| Compound | Symmetry | Method | Remark | Energy of formation [eV/atom] |
|---|---|---|---|---|
| SrCaPdGa | Amm2 | rMS-RPBEl | doubtful: it includes the strain energy of another functional's geometry | -0.52 |